Calculated properties

Compound  Symmetry  System  Method  Remark  Result
chromium selenide bromide  -  antimony atom occupying a selenium lattice site in a sheet, 1 in every 12 substituted  HSE06 hybrid DFT  doubtful  electron affinity 5.50 eV
Ag2MgGeS4  Pmn2_1, orthorhombic  tin atom occupying a germanium lattice site, 1 in every 4 substituted  DFT (PBEsol)  -  substitution energy 0.02 eV
ZnIrSr2  R3m, rhombohedral  lanthanum atom occupying a strontium lattice site (site 1 of 2), 1 in every 14 substituted  r2SCAN meta-GGA  -  density of states within about 0.4 eV of the Fermi level 0.581 states/eV per atom
trilayer nickelate La438  -  silver atom occupying a nickel lattice site (site 1 of 2), 1 in every 6 substituted  r2SCAN meta-GGA  doubtful: two programs disagree under PBEsol  density of states within about 0.4 eV of the Fermi level 0.090 states/eV per atom; spin polarisation near the Fermi level -15.56 %; net spin moment of the cell 2.996 μB
aluminium vanadate  F-43m, cubic  lead atom occupying an aluminum lattice site, 1 in every 8 substituted  r2SCAN+rVV10  -  computed widest gap near the Fermi level 2.224 eV; computed gap between filled and empty levels 0.599 eV
Zn2Cd3SeTe4(010) surface  Imm2, orthorhombic  6.6 Å thick film  DFT (PBEsol)  -  electron affinity 3.93 eV
ULiN2(001) surface  I4_1/amd, tetragonal  16.5 Å thick film  DFT (PBEsol)  -  mean distance to the nearest neighbour 2.182 Å; distance between the film's outermost nuclei 13.64 Å; shortest distance between two atoms 2.162 Å
strontium zirconium selenide(010) surface  Pnma, orthorhombic  7.9 Å thick film  DFT-LDA  -  computed band gap 1.34 eV